crystal; symmetry; case; theory; result
TaSnS4; -; sheet, +0.75% uniaxial strain in its plane, at right angles to a shortest lattice vector; GGA-PBEsol; calculated VBM–CBM gap 0.00 eV
TiWSi2; P-6m2; -; GGA-PBEsol; "average DOS within approximately ±0.2 eV of the Fermi level 0.434 states/eV per atom; average electron speed at the Fermi level 4.641 10⁵ m/s"